We ran r2SCAN on V4WIr5 (P4/mmm) and found that its density of electronic states g(E) within roughly 0.2 eV on either side of the Fermi level is 0.919 states/eV per atom.

We ran HSE06 on the (11-20) surface of RbLi2YCl6 (R-3) (9.7 Å film) and found that its surface energy σ is 0.20 J/m2.

We ran r2SCAN on Sb substituting for Co in hcp Co (P63/mmc) (1 in 36) and found that its ΔE$_{sub}$ is 0.99 eV.

When an Ir-for-Pt substitution ($\mathrm{Ir_{Pt}}$) (site 1 of 3) in Co$_3$Fe$_2$Pt$_5$ (P4/mmm) (Ir doping level: 10%) is calculated with PBEsol, the length of lattice vector a is 2.670 Å, the unit cell dimension c is 18.39 Å, the average of the 12 shortest interatomic distances from the doping site is 2.622 Å and the ΔV/V (per-atom volumes) is -0.336 %.

When a (010)-oriented surface of GePd$_3$ (Pnma) (3.9 Å thin film) is calculated with HISS (remark: doubtful: it includes the strain energy of another functional's geometry), the surface energy σ is 1.51 J/m2.

We ran GAM on a Pb-for-Ge substitution ($\mathrm{Pb_{Ge}}$) in GeRh$_2$SiSr (I4mm) (sublattice concentration 1/5) and found that its density of electronic states g(E) within roughly 0.4 eV on either side of the Fermi level is 0.400 states/eV per atom.

When a (100)-oriented surface of BiCuS$_2$ (Fdd2) (9.5 Å thin film) is calculated with vdW-DF3-opt1, the ionization potential is 4.67 eV.

We ran r2SCAN on CsNbTe$_4$Tl$_2$ (I$\bar{4}$2m) and found that its volume is 40.7 Å³/atom.

When a neutral Ti-site vacancy ($\mathrm{V_{Ti}}$) in Cu$_3$S$_4$Ti (P$\bar{4}$3m) (supercell size: 32 atoms, reference: pure elements) is calculated with PBEsol, the energy of formation is 5.44 eV.

We ran vdW-DF2 on a (100)-oriented surface of Bi$_2$Ca$_2$Cd (Cmc2$_1$) (7.1 Å thin film) and found that its electron affinity is 4.11 eV.

We ran r2SCAN on an Au-for-Cu substitution ($\mathrm{Au_{Cu}}$) (4-fold site) in As$_4$Cu$_3$La$_2$Pd (C222) (sublattice concentration 1/9) and found that its unit cell dimension c is 9.838 Å, its average of the 4 shortest interatomic distances from the doping site is 2.698 Å and its ΔV/V (per-atom volumes) is 1.231 %.

When a (100)-oriented surface of Mg$_2$Pd$_3$Pt (Cmmm) (4.0 Å thin film) is calculated with r2SCAN, the E$_{vac}$ − E$_F$ is 4.52 eV.